formula  case  theory  remark  result
gaseous Ta(SiMe3)F4  name: tetrafluoro(trimethylsilyl)tantalum  G0W0@ωB97X-D3(BJ)//ωB97X-D3(BJ)  not checked against measurements  EB of occupied level 19 (numbered from the HOMO, degenerate levels grouped) 17.3 eV; EB of occupied level 20 (numbered from the HOMO, degenerate levels grouped) 22.4 eV; EB of occupied level 21 (numbered from the HOMO, degenerate levels grouped) 23.3 eV; EB of occupied level 22 (numbered from the HOMO, degenerate levels grouped) 35.7 eV; EB of occupied level 23 (numbered from the HOMO, degenerate levels grouped) 36.5 eV
gaseous Ru(acac)  name: (acetylacetonato)ruthenium  G0W0@ωB97X-D3(BJ)//ωB97X-D3(BJ)  not checked against measurements; a ground state's spin is unsure  EB of occupied level 19 (numbered from the HOMO, degenerate levels grouped) 22.4 eV; EB of occupied level 20 (numbered from the HOMO, degenerate levels grouped) 23.7 eV; EB of occupied level 21 (numbered from the HOMO, degenerate levels grouped) 24.4 eV; EB of occupied level 22 (numbered from the HOMO, degenerate levels grouped) 31.3 eV